[transition-state theory on rev-vdW-DF2//r2SCAN+rVV10] amorphous SiO2 with 4.1 OH per nm², reaction Ru(dmbd)(CO)3 → Ru(dmbd)(CO)2* + CO (Ru(dmbd)(CO)3 = tricarbonyl(2,3-dimethylbutadiene)ruthenium) at a full inhibitor layer of butylphosphonic acid (bound by BuPO3H2 + OH* → PC4H10O3* + H2O; 3.4 per nm²), 1.45 nm² cell, gas at 10 Pa (remark: not checked against measurements; from a constrained structure, not a true saddle; one patch of a glass that a learned potential made; the final products' energy is unknown; the slab has a lower form; with estimated vibrations): common logarithm of the net per-site reaction rate in s⁻¹ at 150 °C, competition from other reactions ignored = -59.2, common logarithm of the net per-site reaction rate in s⁻¹ at 250 °C, competition from other reactions ignored = -48.1, common logarithm of the net per-site reaction rate in s⁻¹ at 350 °C, competition from other reactions ignored = -40.5